DFT results

transition-state theory on RPBE//r2SCAN+rVV10 gives the etch step Br2(g) → Br (on its neighbour Si) + Br (on the site's own Si), with the surface's Si-Si parted (the first reaction of Br2 near the Si-Si back bond of (*Si)2(*SiH)SiH) on Si(100)-(2×1) passivated with one H per dimer atom (two per dimer) (1.18 nm² slab cell) (remark: r2SCAN+rVV10 missed its lab check on barriers; another bond may react more easily) a log10 of the rate per empty site in s⁻¹ for gas-phase reactant at 1 Torr crossing the barrier at 25 °C of -7.1, a log10 of the rate per empty site in s⁻¹ for gas-phase reactant at 1 Torr crossing the barrier at 250 °C of -3.1 and a log10 of the rate per empty site in s⁻¹ for gas-phase reactant at 1 Torr crossing the barrier at 600 °C of -0.8.